Computed values

| compound | symmetry | functional | remark | result |
|---|---|---|---|---|
| Mg2InGa | P4/mmm | r²SCAN | - | absorption of a small sphere in water (400 to 700 nm) 7.3 μm²/μm³; absorption of a small sphere in water (700 to 1350 nm) 2.6 μm²/μm³ |
| zirconium palladium arsenide (Zr6PdAs2) | P-62m, No. 189 | r²SCAN | - | shear modulus 65.8 GPa; Young's modulus 169 GPa; Poisson ratio 0.28; density 7.36 g/cm³; hydrostatic bulk modulus 129 GPa; universal anisotropy index 0.15 |
| C4H6O6Zn | P21/c, No. 14 | r²SCAN+rVV10 | - | electron mass within layers 1.9 m_e; electron density of states mass 7.6 m_e; effective density of conduction states at 300 K 5.3e+20 per cm³; distance to the next conduction band 0.00 eV; hole mass 4.8 m_e; hole mass within layers 3.3 m_e |
| intermetallic Ca4MgZnIn2 | R-3m, No. 166 | r²SCAN | - | absorption of a small sphere in water (400 to 700 nm) 22 μm²/μm³; absorption of a small sphere in water (700 to 1350 nm) 8.6 μm²/μm³ |
| intermetallic YAg3In2 | C2/m, No. 12 | r²SCAN | - | volume 21.4 Å³ per atom |
| SrIrSbO6 | P-31c, No. 163 | r²SCAN | - | distance to the next valence band of its spin 0.45 eV |
| Zr6PdN | P-1 | r²SCAN | - | states at the Fermi level per eV per atom of its element (Zr 4d) 0.94; states at the Fermi level per eV per atom of its element (Pd 4d) 0.37; states at the Fermi level per eV per atom of its element (N 2p) 0.059 |
| LaMg4 | Immm | r²SCAN | - | states at the Fermi level per eV per atom of its element (La 5d) 1.36; states at the Fermi level per eV per atom of its element (La 4f) 0.14 |
| praseodymium platinum silicide (Pr2Pt3Si5) | Ibam, No. 72 | r²SCAN | metallic, and in good metals electrons carry most of the heat | electronic thermal conductivity by Wiedemann Franz at 300 K 20 W/(m K); bulk over shear modulus 2.02; longitudinal sound speed 5.10 km/s; transverse sound speed 2.78 km/s; mean sound speed 3.10 km/s; Debye temperature 354 K; minimum lattice thermal conductivity 0.87 W/(m K) |
| intermetallic BaAg6Sn6 | Immm, No. 71 | r²SCAN | - | states at the Fermi level 0.32 per eV per atom |
| FeCuZn2 | R-3m | r²SCAN | - | plasma frequency 4.62 eV; rms Fermi velocity 5.04 ×10⁵ m/s; resistivity times mean free path 12.9 ×10⁻¹⁶ Ω m²; lowest plasma frequency 3.16 eV; highest plasma frequency 5.19 eV; resistivity times mean free path along best axis 10.2 ×10⁻¹⁶ Ω m² |
| lithium protactinium zirconium sulfide (LiPaZrS4) | Imma, No. 74 | r²SCAN | - | net magnetic moment 0.27 μB per atom |